First-principles data

r²SCAN+U run on LiWO₃ (space group C2/m) finished: mean Bader charge (Li) = 0.90 e, mean Bader charge (W) = 2.77 e, mean Bader charge (O) = -1.22 e
r2SCAN run on SrAlRuO6 (space group P312) finished: mean Bader charge (Sr) = 1.72 e, mean Bader charge (Al) = 2.59 e, mean Bader charge (Ru) = 2.39 e, mean Bader charge (O) = -1.11 e